Computed values

r²SCAN gives monoclinic Zr3Pd7Si4 [#12] a heat of formation of -0.86 eV per atom. r²SCAN+rVV10 gives monoclinic C14H10O4S2 [#15] a heat of formation of -0.27 eV per atom.